{"compound": "a-InGaZnO4 (low density, 5.53 g/cc)", "system": "O atom (bonded to 2 Ga and 1 Zn at 1.82 to 2.01 Å), quenched, defect-free, sample ID 7", "method": "r2SCAN with semicore states", "remark": "such values missed their lab check; a learned potential made the glass", "quadrupole coupling C_Q of ¹⁷O [MHz]": 5.77}
{"compound": "amorphous 2:1:2 indium-gallium-zinc oxide", "system": "O atom (bonded to 3 In; 3.37 Å from the defect) at an O vacancy (charge 0; the missing O was bonded to 3 In and 1 Ga; nearest metals Ga at 1.8 Å, In at 2.0 Å, In at 2.4 Å, In at 2.5 Å and Ga at 3.5 Å)", "method": "LAK on r2SCAN geometries", "remark": "such values missed their lab check; a learned potential made the glass", "quadrupole coupling C_Q of ¹⁷O [MHz]": 5.34}